Computed values

According to DFT (r2SCAN), an O atom (bonded to 1 In and 2 Zn; 3.86 Å from the defect) at an O vacancy holding two H (charge 0; as two H on metals; the missing O was bonded to 3 In; nearest metals In at 2.0 Å, In at 2.4 Å, In at 2.5 Å, In at 2.6 Å and In at 3.1 Å) in In-Ga-Zn oxide (amorphous, 5:1:6 metal atomic ratio) (remark: such values missed their lab check; a learned potential made the glass; includes a lasting rearrangement of the glass) has an electric quadrupole coupling constant C_Q of the O-17 nucleus of -3.03 MHz and an asymmetry parameter of the nuclear quadrupole interaction of 0.81.
At the DFT (r2SCAN) level, an O atom (bonded to 1 In and 3 Zn; 2.88 Å from the defect) at an O vacancy holding one H (charge +1; as H on metal; the missing O was bonded to 3 Ga; nearest metals Ga at 1.6 Å, Ga at 2.1 Å, Ga at 2.7 Å, Ga at 2.8 Å and In at 3.3 Å) in InGaZnO4 quenched into the amorphous state at 3 K ps⁻¹ (remark: such values missed their lab check; a learned potential made the glass; includes a lasting rearrangement of the glass) shows an electric quadrupole coupling constant C_Q of the O-17 nucleus of 1.63 MHz and an asymmetry parameter of the nuclear quadrupole interaction of 0.36.